Calculated properties

Calculations on Rh2Cr3O12 in P2_1/c, No. 14 with r²SCAN+U yield a calculated least direct gap of 0.99 eV and a calculated band gap with spin-orbit coupling of 0.89 eV.